At the r²SCAN level, La8Mg2Zn in C2/m shows an ε″ (interband, 3 eV) of 8.2 and an ε″ (interband, 5 eV) of 3.5.